DFT (PBEsol) run on ZrSiS (zirconium silicon sulfide) (space group P4/nmm, tetragonal), Cl_S, 1 in 8 (remark: doubtful: it includes the strain energy of another functional's geometry) finished: ΔE_sub = 0.85 eV